Crystal; Space group; Functional; DOS at E_F [per eV per atom]
TiPd2; I4/mmm; DFT-r2SCAN; 0.65
Ba2Mg15Al2; R-3m; DFT-r2SCAN; 0.32
CuTa2S4; P3m1; r²SCAN+rVV10; 0.31
VCo4Zn3; I4/mmm; DFT-r2SCAN; 0.42
TiPdAg2; No. 99; DFT-r2SCAN; 0.59
Ca2Au4Al3Ge; No. 115; DFT-r2SCAN; 0.36
La3Pd4Al4; No. 71; DFT-r2SCAN; 0.44
YRh4Sn6; No. 121; DFT-r2SCAN; 0.45
Sr5Ge2P6; No. 55; r²SCAN+rVV10; 0.022
Eu2AuGe3; No. 69; DFT-r2SCAN; 0.43
Ba2BiIrO6; Fm-3m; DFT-r2SCAN; 0.41
FeAuO; No. 8; DFT-r2SCAN; 0.50
YPd4In; No. 216; DFT-r2SCAN; 0.48
HfCuGe; No. 194; DFT-r2SCAN; 0.31
Ca2Y2Zn3; No. 166; DFT-r2SCAN; 0.46
TiV3C2As2; No. 156; DFT-r2SCAN; 0.32
Ta2Nb5Mo4; C2/m; DFT-r2SCAN; 0.79
ScMnGa; No. 194; DFT-r2SCAN; 0.65
DyPdZn; No. 189; DFT-r2SCAN; 0.69
ScHf3Zr6; No. 12; DFT-r2SCAN; 0.91
Y6Ni20P13; No. 174; DFT-r2SCAN; 0.54
SrBiSb; No. 63; r²SCAN+rVV10; 0.24
RhPdZnSn; No. 216; DFT-r2SCAN; 0.51
Ca2Cu3Zn2; No. 12; DFT-r2SCAN; 0.43
Ta3W; R-3m; DFT-r2SCAN; 0.99
Ca4MgNb3N8; R-3m; DFT-r2SCAN; 0.15
Y2CuAl7; P4mm; DFT-r2SCAN; 0.34
IrPdPt2; No. 123; DFT-r2SCAN; 1.47
Pd3Au3Te8; R-3m; r²SCAN+rVV10; 0.59
Zn3In2Ga4; No. 69; DFT-r2SCAN; 0.34
CaYAu5Ga2; P4/mmm; DFT-r2SCAN; 0.39
Hf2TiAgN; No. 123; DFT-r2SCAN; 0.37